{"compound": "hexagonal Ta₅Si₃", "system": "(0001) in-plane biaxial strain of +2%", "method": "r2SCAN+rVV10", "density of states within about 0.4 eV of the Fermi energy [states/eV per atom]": 0.612}
{"compound": "SnGe5Si2", "space_group": "P3m1", "system": "P3m1 order with 20% unlike pairs", "method": "r2SCAN meta-GGA", "density of states within about 0.4 eV of the Fermi energy [states/eV per atom]": 0.070}
{"compound": "Ti₃VSi₈", "space_group": "C222, No. 21", "method": "DFT (PBEsol)", "density of states within about 0.4 eV of the Fermi energy [states/eV per atom]": 0.321}
{"compound": "Na₂PO₈F", "space_group": "P3, No. 143", "method": "WC", "remark": "doubtful", "density of states within about 0.4 eV of the Fermi energy [states/eV per atom]": 0.830}
{"compound": "Pt₃Ni₅Si₄", "space_group": "P3m1, No. 156", "system": "(101̄0) in-plane biaxial strain of +0.75%", "method": "DFT (PBEsol)", "density of states within about 0.4 eV of the Fermi energy [states/eV per atom]": 0.418, "energy relative to the unstrained structure [meV atom⁻¹]": 0.672, "half-trace of the in-plane stress tensor (compression negative) [GPa]": 1.325}
{"compound": "V₄AlTe₈", "space_group": "F4̄3m, No. 216", "method": "DFT (PBEsol)", "remark": "doubtful", "density of states within about 0.4 eV of the Fermi energy [states/eV per atom]": 0.463, "spin polarisation near the Fermi level [%]": 55.37}
{"compound": "AlB₃N₃P", "space_group": "Cm, No. 8", "system": "-0.5% [001] uniaxial strain", "method": "PBE+D3(BJ)", "density of states within about 0.4 eV of the Fermi energy [states/eV per atom]": 0.113}
{"compound": "Ti₂NbCo₄Al₅", "space_group": "Pm, No. 6", "method": "r2SCAN meta-GGA", "density of states within about 0.4 eV of the Fermi energy [states/eV per atom]": 0.720}